First-principles data

formula; case; method; remark; result
interstitial H near the a-La2O3/a-SiO2 interface; 2.8 Å from interface 1 in a-La2O3, coordinated by 1 La and 1 O in the +1 charge state and by 4 La in the -1 charge state; HISS; "one site in one model; not converged with the cell's size; its depth differs with its charge; the same calculation in HSE06 missed its lab check"; transition level above valence band of amorphous La2O3 (+1/-1) 3.75 eV
V_O near the a-La2O3/a-HfO2 interface; z = 1.3 Å into a-HfO2 (z = 0 at interface 1), bonding neighbors: 3 Hf, 1 La; hybrid DFT (HSE06); "one site in one model; a metastable level; a nearby site is lower; a lower state of another sort isn't counted; includes a wider rearrangement of the stack; this method missed its lab check"; "transition level above valence band of amorphous La2O3 (+1/0) 3.41 eV; transition level below conduction band of amorphous La2O3 (+1/0) 1.31 eV; transition level above valence band of amorphous HfO2 (+1/0) 4.09 eV; transition level below conduction band of amorphous HfO2 (+1/0) 1.46 eV"